Within DFT (r2SCAN), Li₂CuAl₃Ge₆N₁₂ (space group Pc, monoclinic) is found to have an incompressibility of 174 GPa.
Within DFT (r2SCAN), Ba₂CeOsO₆ (space group Fm3̄m, cubic) is found to have an incompressibility of 152 GPa.